First-principles data

BaSe2S (space group P-421m), -2% uniaxial strain along [100]
functional: mBEEF
strain energy E_s: 0.903 meV per atom
tension-positive uniaxial stress: -0.512 GPa